DFT results

compound; space group; theory; result
Cs₃Ac₂ScS₆; C2/m, monoclinic; r2SCAN+rVV10; "Cs 5p orbital occupancy per atom 5.9; DOS-weighted average of E − E_VBM over occupied Cs 5p states -7.76 eV; Sc 3d orbital occupancy per atom 1.5; Ac 6d orbital occupancy per atom 1.8; Ac 5f orbital occupancy per atom 0.5; DOS-weighted average of E − E_VBM over occupied Ac 5f states -2.18 eV"
PdPtSb; Pnma; r²SCAN; "Pd 4d orbital occupancy per atom 9.4; centroid of the occupied Pd 4d PDOS (E_F = 0) -2.95 eV; Pt 5d orbital occupancy per atom 9.1; centroid of the occupied Pt 5d PDOS (E_F = 0) -3.59 eV; Sb 5s orbital occupancy per atom 1.6; centroid of the occupied Sb 5s PDOS (E_F = 0) -10.23 eV"
C₁₀H₈Br₂CdN₂; Pban, orthorhombic; r2SCAN+rVV10; "C 2p orbital occupancy per atom 2.8; DOS-weighted average of E − E_VBM over occupied C 2p states -5.08 eV; Br 4p orbital occupancy per atom 5.7; DOS-weighted average of E − E_VBM over occupied Br 4p states -1.12 eV"
C15H15Br2Cu2N3O3; P-1; r2SCAN+rVV10; "C 2p orbital occupancy per atom 2.4; DOS-weighted average of E − E_VBM over occupied C 2p states -6.62 eV; O 2p orbital occupancy per atom 4.0; DOS-weighted average of E − E_VBM over occupied O 2p states -6.23 eV; Br 4p orbital occupancy per atom 5.6; DOS-weighted average of E − E_VBM over occupied Br 4p states -2.69 eV"
Na₄MgNp₃N₈; R-3m, rhombohedral; r²SCAN; "Np 6d orbital occupancy per atom 2.0; DOS-weighted average of E − E_VBM over occupied Np 6d states -3.04 eV; Np 5f orbital occupancy per atom 3.8; DOS-weighted average of E − E_VBM over occupied Np 5f states -1.24 eV; N 2p orbital occupancy per atom 3.9; DOS-weighted average of E − E_VBM over occupied N 2p states -2.13 eV"
Cs3(B12H12)Br; R-3m; r²SCAN; "Cs 5p orbital occupancy per atom 6.0; DOS-weighted average of E − E_VBM over occupied Cs 5p states -6.57 eV; B 2p orbital occupancy per atom 2.4; H 1s orbital occupancy per atom 1.0; DOS-weighted average of E − E_VBM over occupied H 1s states -2.95 eV; Br 4p orbital occupancy per atom 5.8"
CeIr₃B₂; P6/mmm, hexagonal; r²SCAN; "B 2p orbital occupancy per atom 2.5; centroid of the occupied B 2p PDOS (E_F = 0) -5.17 eV"
RbAg₂PO₄; I-42m, tetragonal; r²SCAN; "O 2p orbital occupancy per atom 5.1; DOS-weighted average of E − E_VBM over occupied O 2p states -3.84 eV"
MnO2; Pbcn; r2SCAN+U; "Mn 3d orbital occupancy per atom 4.8; DOS-weighted average of E − E_VBM over occupied Mn 3d states -4.35 eV; O 2p orbital occupancy per atom 4.9; DOS-weighted average of E − E_VBM over occupied O 2p states -3.43 eV"
PtC₂N₂H₈Cl₂; P-1, triclinic; r2SCAN+rVV10; "N 2p orbital occupancy per atom 3.9; DOS-weighted average of E − E_VBM over occupied N 2p states -7.73 eV; H 1s orbital occupancy per atom 0.5; DOS-weighted average of E − E_VBM over occupied H 1s states -7.34 eV; Pt 5d orbital occupancy per atom 8.6; DOS-weighted average of E − E_VBM over occupied Pt 5d states -2.52 eV"
Rb2GdYS4; P-3m1; r2SCAN+rVV10; "Rb 4p orbital occupancy per atom 6.0; DOS-weighted average of E − E_VBM over occupied Rb 4p states -10.08 eV; Gd 5d orbital occupancy per atom 1.8; Gd 4f orbital occupancy per atom 7.1; DOS-weighted average of E − E_VBM over occupied Gd 4f states -3.68 eV; Y 4d orbital occupancy per atom 1.7"
SmV₂O₆(IO₃); Pbcm, orthorhombic; r²SCAN; "Sm 5d orbital occupancy per atom 1.1; DOS-weighted average of E − E_VBM over occupied Sm 5d states -3.01 eV; V 3d orbital occupancy per atom 2.9; DOS-weighted average of E − E_VBM over occupied V 3d states -3.23 eV; I 5p orbital occupancy per atom 2.2; DOS-weighted average of E − E_VBM over occupied I 5p states -4.95 eV"
Cs₂KLuCl₆; Fm-3m, cubic; r2SCAN+rVV10; "Cs 5p orbital occupancy per atom 6.0; DOS-weighted average of E − E_VBM over occupied Cs 5p states -6.01 eV; K 3p orbital occupancy per atom 6.0; DOS-weighted average of E − E_VBM over occupied K 3p states -10.68 eV; Lu 5d orbital occupancy per atom 1.8; Lu 4f orbital occupancy per atom 14"
C₁₂H₁₆K₂N₁₂O₁₆Zn; C2/m, monoclinic; r2SCAN+rVV10; "K 3p orbital occupancy per atom 6.0; DOS-weighted average of E − E_VBM over occupied K 3p states -10.34 eV; Zn 3d orbital occupancy per atom 10; DOS-weighted average of E − E_VBM over occupied Zn 3d states -3.45 eV; C 2p orbital occupancy per atom 1.8; DOS-weighted average of E − E_VBM over occupied C 2p states -6.37 eV"
ZrTiMoPd; F-43m, cubic; r²SCAN; "Pd 4d orbital occupancy per atom 9.1; centroid of the occupied Pd 4d PDOS (E_F = 0) -4.09 eV"
RbTcHCl6; P1; r2SCAN+rVV10; "Cl 3p orbital occupancy per atom 5.4; DOS-weighted average of E − E_VBM over occupied Cl 3p states -2.41 eV"
GdBiCu₂O₂S₂; P4mm, tetragonal; r²SCAN; "Gd 5d orbital occupancy per atom 1.3; DOS-weighted average of E − E_VBM over occupied Gd 5d states -4.33 eV; Gd 4f orbital occupancy per atom 7.1; DOS-weighted average of E − E_VBM over occupied Gd 4f states -4.73 eV; Bi 6s orbital occupancy per atom 1.8; DOS-weighted average of E − E_VBM over occupied Bi 6s states -9.78 eV"
Sr₂Au₄GeSb₃; P-4m2, tetragonal; r2SCAN+rVV10; "Sb 5s orbital occupancy per atom 1.8; centroid of the occupied Sb 5s PDOS (E_F = 0) -9.91 eV; Sb 5p orbital occupancy per atom 4.0; centroid of the occupied Sb 5p PDOS (E_F = 0) -3.60 eV"
NpVF₆; Fm-3m, cubic; r2SCAN+U; "F 2p orbital occupancy per atom 5.5; DOS-weighted average of E − E_VBM over occupied F 2p states -6.24 eV"
Au₃In₄; C2/m, monoclinic; r²SCAN; "Au 5d orbital occupancy per atom 9.6; centroid of the occupied Au 5d PDOS (E_F = 0) -5.08 eV; In 5s orbital occupancy per atom 1.3; centroid of the occupied In 5s PDOS (E_F = 0) -5.33 eV; In 5p orbital occupancy per atom 2.0; centroid of the occupied In 5p PDOS (E_F = 0) -3.48 eV"
NbNiGa; P6₃/mmc, hexagonal; r²SCAN; "Ga 4p orbital occupancy per atom 2.5; centroid of the occupied Ga 4p PDOS (E_F = 0) -3.25 eV"
Hf₂GaAl₆; C2/m, monoclinic; r²SCAN; "Hf 5d orbital occupancy per atom 3.4; centroid of the occupied Hf 5d PDOS (E_F = 0) -2.27 eV; Ga 4s orbital occupancy per atom 1.1; centroid of the occupied Ga 4s PDOS (E_F = 0) -6.47 eV; Ga 4p orbital occupancy per atom 2.1; centroid of the occupied Ga 4p PDOS (E_F = 0) -3.67 eV"
CsRb₂PuF₆; P2₁/c, monoclinic; r2SCAN+U; "Cs 5p orbital occupancy per atom 5.9; DOS-weighted average of E − E_VBM over occupied Cs 5p states -8.92 eV; Rb 4p orbital occupancy per atom 6.0; DOS-weighted average of E − E_VBM over occupied Rb 4p states -11.36 eV; Pu 6d orbital occupancy per atom 1.0; DOS-weighted average of E − E_VBM over occupied Pu 6d states -5.55 eV"
Sc₃Ag₂Al; P4/mmm, tetragonal; r²SCAN; "Sc 3d orbital occupancy per atom 1.9; centroid of the occupied Sc 3d PDOS (E_F = 0) -1.76 eV; Ag 4d orbital occupancy per atom 9.7; centroid of the occupied Ag 4d PDOS (E_F = 0) -5.38 eV; Al 3p orbital occupancy per atom 2.6; centroid of the occupied Al 3p PDOS (E_F = 0) -2.42 eV"
Li₈ThO₆; R-3, rhombohedral; r²SCAN; "Th 6d orbital occupancy per atom 1.6; DOS-weighted average of E − E_VBM over occupied Th 6d states -2.31 eV; Th 5f orbital occupancy per atom 0.7; DOS-weighted average of E − E_VBM over occupied Th 5f states -1.07 eV; O 2p orbital occupancy per atom 5.2; DOS-weighted average of E − E_VBM over occupied O 2p states -1.38 eV"
Lu₅Ir₄Si₁₀; P4/mbm, tetragonal; r²SCAN; "Si 3p orbital occupancy per atom 2.8; centroid of the occupied Si 3p PDOS (E_F = 0) -3.82 eV"
La2NiSn3; Cm; r²SCAN; "La 5d orbital occupancy per atom 2.3; centroid of the occupied La 5d PDOS (E_F = 0) -2.10 eV; La 4f orbital occupancy per atom 0.2; centroid of the occupied La 4f PDOS (E_F = 0) -1.46 eV; Ni 3d orbital occupancy per atom 8.9; centroid of the occupied Ni 3d PDOS (E_F = 0) -1.76 eV"
LaAl₁₂O₁₉; P6₃mc, hexagonal; r²SCAN; "La 5d orbital occupancy per atom 1.1; centroid of the occupied La 5d PDOS (E_F = 0) -7.29 eV; La 4f orbital occupancy per atom 0.4; centroid of the occupied La 4f PDOS (E_F = 0) -1.91 eV; Al 3p orbital occupancy per atom 0.6; centroid of the occupied Al 3p PDOS (E_F = 0) -9.97 eV"
La₄Ni₂InB₆; R-3m, rhombohedral; r²SCAN; "La 5d orbital occupancy per atom 2.2; centroid of the occupied La 5d PDOS (E_F = 0) -2.65 eV; La 4f orbital occupancy per atom 0.2; centroid of the occupied La 4f PDOS (E_F = 0) -1.75 eV; Ni 3d orbital occupancy per atom 8.7; centroid of the occupied Ni 3d PDOS (E_F = 0) -2.71 eV"
WMoF₆; R-3, rhombohedral; r2SCAN+U; "W 5d orbital occupancy per atom 3.8; DOS-weighted average of E − E_VBM over occupied W 5d states -2.40 eV; Mo 4d orbital occupancy per atom 3.8; DOS-weighted average of E − E_VBM over occupied Mo 4d states -3.12 eV; F 2p orbital occupancy per atom 5.6; DOS-weighted average of E − E_VBM over occupied F 2p states -5.40 eV"
BaSc2F8; C2; r²SCAN; "Ba 5p orbital occupancy per atom 6.0; DOS-weighted average of E − E_VBM over occupied Ba 5p states -8.33 eV; Sc 3d orbital occupancy per atom 1.0; DOS-weighted average of E − E_VBM over occupied Sc 3d states -2.21 eV; F 2p orbital occupancy per atom 5.6; DOS-weighted average of E − E_VBM over occupied F 2p states -1.42 eV"
CsGdZnTe₃; Cmcm, orthorhombic; r2SCAN+rVV10; "Cs 5p orbital occupancy per atom 6.0; DOS-weighted average of E − E_VBM over occupied Cs 5p states -8.47 eV; Gd 5d orbital occupancy per atom 1.9; Gd 4f orbital occupancy per atom 7.1; DOS-weighted average of E − E_VBM over occupied Gd 4f states -5.11 eV; Zn 3d orbital occupancy per atom 10"